DFT results

compound & space group & case & functional & remark & result \\
\hline
H atom transfer from adsorbed CNH to the Si-terminated NiSi$_2$(111) surface, leaving CN* & - & - & rev-vdW-DF2 & not checked against measurements & reaction energy (each species adsorbed separately) -0.31 eV \\
reaction Ni(dmap)* + H* → Ni* + Hdmap* on Ni-terminated δ-Ni2Si(100) (axes b < a < c) & - & Hdmap: 1-dimethylamino-2-propanol, dmap: 1-dimethylamino-2-propoxide & RPBE//rev-vdW-DF2 & the saddle is only one stage's, and another may be higher; DFT didn't follow the whole path & activation barrier from the separately adsorbed reactants 1.32 eV \\
hexagonal GaN & - & Si replacing N (SiN), charge -1, C3v symmetry, local vibrational mode: the 2nd highest of 2, in a phonon gap & HSE06 at r²SCAN's lattice & its lab check passed, but had no case like this & harmonic wavenumber 513 cm-1 \\
a 4-atom Ir cluster on bare AlN(10-10) & - & unreacted with the surface & HSE06+D3(BJ)//r²SCAN+rVV10 & the same calculation in r2SCAN+rVV10 missed its lab check; a larger cell may hold a lower, longer shape; the flat form isn't level & energy of the heaped or upright form less the flat-lying form 0.67 eV \\
non-crystalline In–Ga–Zn oxide with [In]:[Ga]:[Zn] = 3:1:1 & - & O atom (bonded to 2 In, 1 Ga and 1 Zn; 3.97 Å from the defect) at interstitial H (charge -1; as a hydroxyl; nearest metals In at 2.6 Å, In at 2.6 Å, In at 3.2 Å, Ga at 3.3 Å and Zn at 3.7 Å) & r²SCAN & such values missed their lab check; a learned potential made the glass; metals trap two of the electrons, and in HSE06 such forms are almost never as stable as charge +1; the sign means little, as η is near 1 & quadrupole coupling C_Q of ¹⁷O -1.86 MHz; field-gradient asymmetry η 0.98 \\
α-Al & - & Pd–vacancy pair (PdAl–VAl), minimum-energy geometry along the jump path & GGA-PBEsol & a rival form or path lies close; this method missed its lab check & relaxation volume -10.7 Å³ \\
pristine Mo(110) & - & Sn atom (bonded to 4 Mo of the surface) of reacted SnCl4 (split into Sn (on Mo) and 4 × Cl (on Mo)), surface coverage 0.89 nm⁻² & RPBE ΔSCF on r²SCAN+rVV10 geometries & its lab check passed, but had no case like this; its calibration, in a metal, may not carry over; other products may be lower & core-level Sn 3d5/2 binding energy (from the Fermi level, calibrated to one measured line) 484.16 eV \\
MgCu2 & Fd-3m & r2SCAN structure & LAK & - & ballistic conductance per area (across the (001) plane) 0.940 ×10¹⁵ S/m²; ballistic conductance per area (across the (110) plane) 0.984 ×10¹⁵ S/m²; ballistic conductance per area (across the (111) plane) 0.925 ×10¹⁵ S/m² \\